crystal  space group  theory  calculated largest Eg near the Fermi energy [eV]  calculated HOMO-LUMO energy gap ΔEHL [eV]
KNbO3 (potassium niobate)  No. 38  HSE06  3.437  3.437